Co1 Ge1 Mn1 in P6_3/mmc, hexagonal, magnesium dopant on a cobalt site (MgCo), 1 out of 12
functional: PBEsol
remark: doubtful
net spin moment of the cell: 33.42 μB

CoPt3Ni2Al6 in C2/m
functional: r2SCAN+rVV10
net spin moment of the cell: 3.108 μB
largest spin moment on one atom: 1.462 μB

Al2 As3 In4 P3 in P3m1, trigonal, iron dopant on an aluminum site (FeAl) (site 1 of 2), 1 out of 8
functional: r2SCAN
net spin moment of the cell: 5 μB
largest spin moment on one atom: 3.690 μB

Al1 Co1 Mn2 in F-43m, cubic, zinc dopant on an aluminum site (ZnAl), 25% Zn-doped
functional: r2SCAN
remark: doubtful: the run may have ended in a false, metastable or unconverged electronic or spin state
net spin moment of the cell: 31 μB
largest spin moment on one atom: 3.604 μB